First-principles data

According to PBE+D3(BJ), the (10-10) surface of Au3In2Ga4 (P-3m1) (7.7 Å film) has a near-Fermi-level density of states (DOS, window half-width ≈ 0.2 eV) of 0.450 states/eV per atom.